{"formula": "cassiterite (stannic oxide)", "xc": "HSE06", "lattice constant a [Å]": 4.760, "lattice constant c [Å]": 3.193, "density [g/cm³]": 6.920, "mean distance to the nearest neighbour [Å]": 2.060, "shortest distance between two atoms [Å]": 2.060, "observed": "a = 4.74, c = 3.19 Å (rutile), density = 7 g/cm³ (288 to 298 K)"}